DFT results

With DFT-PBE, we obtain for tetragonal BaHSbZn (P4/nmm, #129) a ΔEf of -0.56 eV per atom. Calculations on tetragonal ClF7Sn2 (P-4m2, #115) with r2SCAN+rVV10 yield a volume per atom of 16.7 Å³ per atom.